Crystal & Symmetry & Case & Method & Result \\
\hline
Li3BiTe4 & I4/mmm & - & r²SCAN & volume 27.3 Å3/atom \\
Y$_{2}$Ir$_{2}$Co & Immm & at a pressure of 15 GPa & PBEsol & DOS within ~0.2 eV of E$_{F}$ 0.979 states/eV per atom; spin polarization P close to the Fermi level -44.20 %; maximum site-projected spin moment 0.854 μB; atomic orbital magnetic moment (most magnetic element) 0.093 μB \\